Task: estimate the DFT (r2SCAN) result for Mg<sub>4</sub>As<sub>2</sub>O<sub>9</sub> in P-3 (8 GPa).
Answer: conduction-band effective mass 0.41 m_e